N12 run on TiNi₂Pt (P4/mmm), -3% biaxial strain in the (001) plane (remark: doubtful: the average over energy may be far from the value at the Fermi level itself, and can even change the other way) finished: density of electronic states g(E) within roughly 0.2 eV on either side of the Fermi level = 0.315 states/eV per atom
HSE06 run on La₂Li₃AlGa₄ (P4̄m2) finished: density of electronic states g(E) within roughly 0.2 eV on either side of the Fermi level = 0.413 states/eV per atom
r2SCAN+D3(BJ)-ATM run on CuAgIrBr₆ (R3), +2.4% biaxial strain in the (0001) plane finished: density of electronic states g(E) within roughly 0.2 eV on either side of the Fermi level = 0.714 states/eV per atom, total energy per atom referenced to zero strain = 7.112 meV/atom, average in-plane stress (σ_xx + σ_yy)/2 (tensile > 0) = 1.820 GPa
PBEsol run on CeAuGe (P6₃mc), -2.4% biaxial strain in the (11-20) plane, other dimensions held (remark: doubtful: the average over energy may be far from the value at the Fermi level itself, and can even change the other way) finished: density of electronic states g(E) within roughly 0.2 eV on either side of the Fermi level = 2.603 states/eV per atom
WC run on TiV₄Mo (F4̄3m) finished: density of electronic states g(E) within roughly 0.2 eV on either side of the Fermi level = 1.604 states/eV per atom
SCAN run on ZrNi₂Ge (P6₃/mmc) finished: density of electronic states g(E) within roughly 0.2 eV on either side of the Fermi level = 0.683 states/eV per atom
r2SCAN run on Nb₃Ru₄In (R3̄m), -0.75% biaxial strain in the (0001) plane finished: density of electronic states g(E) within roughly 0.2 eV on either side of the Fermi level = 0.976 states/eV per atom, total energy per atom referenced to zero strain = 1.907 meV/atom, average in-plane stress (σ_xx + σ_yy)/2 (tensile > 0) = -2.770 GPa
r2SCAN run on YCu3Al2 (Cmmm) finished: density of electronic states g(E) within roughly 0.2 eV on either side of the Fermi level = 0.377 states/eV per atom
r2SCAN run on PdAu2 (C2/m), -3.6% uniaxial strain along [010] finished: density of electronic states g(E) within roughly 0.2 eV on either side of the Fermi level = 0.333 states/eV per atom, longitudinal stress in uniaxial tension (+) or compression (−) = -1.870 GPa
SCAN run on TiTaIrNi₅ (Pmm2) (remark: doubtful: the average over energy may be far from the value at the Fermi level itself, and can even change the other way) finished: density of electronic states g(E) within roughly 0.2 eV on either side of the Fermi level = 0.294 states/eV per atom
r2SCAN run on CoPdSn₆ (R3̄) finished: density of electronic states g(E) within roughly 0.2 eV on either side of the Fermi level = 0.578 states/eV per atom
HSE03 run on Pt₄CuAl₃ (P2/m), on the lattice of Ag4CuAl3 finished: density of electronic states g(E) within roughly 0.2 eV on either side of the Fermi level = 0.245 states/eV per atom
r2SCAN run on Si5GeSn4 (R3m), +1% biaxial strain in the (10-10) plane, other dimensions held finished: density of electronic states g(E) within roughly 0.2 eV on either side of the Fermi level = 0.019 states/eV per atom, total energy per atom referenced to zero strain = 2.472 meV/atom, average in-plane stress (σ_xx + σ_yy)/2 (tensile > 0) = 1.570 GPa
r2SCAN run on IrCuAl₂ (Cmme), -2.4% uniaxial strain along [010], other dimensions held finished: density of electronic states g(E) within roughly 0.2 eV on either side of the Fermi level = 0.078 states/eV per atom, total energy per atom referenced to zero strain = 9.004 meV/atom, longitudinal stress in uniaxial tension (+) or compression (−) = -9.275 GPa
r2SCAN+SOC run on ScTaPt4Ga2 (P-6m2) finished: density of electronic states g(E) within roughly 0.2 eV on either side of the Fermi level = 0.411 states/eV per atom
PBEsol run on PtTiGeSi (P4mm) finished: density of electronic states g(E) within roughly 0.2 eV on either side of the Fermi level = 0.704 states/eV per atom, average Fermi velocity = 4.057 10⁵ m/s, G_VRH = 48.79 GPa, aggregate Young's modulus Y (VRH) = 132.7 GPa, C11 = 168.1 GPa, C12 = 151.0 GPa
rev-vdW-DF2 run on SnPd2SbBi2 (Cm) (remark: doubtful) finished: density of electronic states g(E) within roughly 0.2 eV on either side of the Fermi level = 0.466 states/eV per atom
optB86b-vdW run on NiSi (Pmmn), +5.4% shear strain between [010] and [100] finished: density of electronic states g(E) within roughly 0.2 eV on either side of the Fermi level = 0.302 states/eV per atom, average Fermi velocity = 5.648 10⁵ m/s, total energy per atom referenced to zero strain = 12.72 meV/atom, τ_shear = 6.470 GPa
r2SCAN run on V₃Nb₃Ge₂Si (P6̄2m) finished: density of electronic states g(E) within roughly 0.2 eV on either side of the Fermi level = 0.265 states/eV per atom, spin polarization ratio near the Fermi energy = -14.00 %, maximum local spin moment = 1.379 μ_B
PBEsol run on Y₂CoNi₃Si₄ (P4̄m2) finished: density of electronic states g(E) within roughly 0.2 eV on either side of the Fermi level = 0.524 states/eV per atom, spin polarization ratio near the Fermi energy = 3.80 %, maximum local spin moment = 0.411 μ_B
r2SCAN run on WPt₄ (I4/m) finished: density of electronic states g(E) within roughly 0.2 eV on either side of the Fermi level = 0.795 states/eV per atom
r2SCAN run on CuAl2-type Mo₂B finished: density of electronic states g(E) within roughly 0.2 eV on either side of the Fermi level = 0.655 states/eV per atom
WC run on ScTi2CrO6 (R3) (remark: doubtful) finished: density of electronic states g(E) within roughly 0.2 eV on either side of the Fermi level = 0.396 states/eV per atom, spin polarization ratio near the Fermi energy = -40.65 %, maximum local spin moment = 2.260 μ_B
SCAN run on ordered SnS₁.₅Te₀.₅ (P3m1), +3% uniaxial strain along [1-100], other dimensions held finished: density of electronic states g(E) within roughly 0.2 eV on either side of the Fermi level = 0.230 states/eV per atom
PBEsol run on La₂Ir₅PtCd (Cm), at 20 GPa finished: density of electronic states g(E) within roughly 0.2 eV on either side of the Fermi level = 0.885 states/eV per atom
r2SCAN+rVV10 run on TiPdSi2 (P4/mmm), +2% biaxial strain in the (001) plane finished: density of electronic states g(E) within roughly 0.2 eV on either side of the Fermi level = 0.456 states/eV per atom
r2SCAN run on NiPtAu₂Ag₄ (Pm), +3% biaxial strain in the (001) plane finished: density of electronic states g(E) within roughly 0.2 eV on either side of the Fermi level = 0.476 states/eV per atom, total energy per atom referenced to zero strain = 18.04 meV/atom, average in-plane stress (σ_xx + σ_yy)/2 (tensile > 0) = 5.417 GPa
r2SCAN run on Mg₃Sn₅ (Pmmm) (remark: doubtful) finished: density of electronic states g(E) within roughly 0.2 eV on either side of the Fermi level = 0.430 states/eV per atom
SG4 run on HfTa₃Mo₄ (P4/mmm) finished: density of electronic states g(E) within roughly 0.2 eV on either side of the Fermi level = 0.927 states/eV per atom
MS1 run on NaAc₂RuSe₆ (Fm3̄m) (remark: not the ground state; doubtful) finished: density of electronic states g(E) within roughly 0.2 eV on either side of the Fermi level = 0.626 states/eV per atom, spin polarization ratio near the Fermi energy = -50.98 %
r2SCAN run on Ta₄Co (I4/m) finished: density of electronic states g(E) within roughly 0.2 eV on either side of the Fermi level = 0.698 states/eV per atom, spin polarization ratio near the Fermi energy = 16.52 %, maximum local spin moment = 1.536 μ_B
r2SCAN run on MgSc2O (R-3m) finished: density of electronic states g(E) within roughly 0.2 eV on either side of the Fermi level = 0.600 states/eV per atom, average Fermi velocity = 2.926 10⁵ m/s, G_VRH = 43.00 GPa, aggregate Young's modulus Y (VRH) = 109.7 GPa, C11 = 180.6 GPa, C12 = 34.38 GPa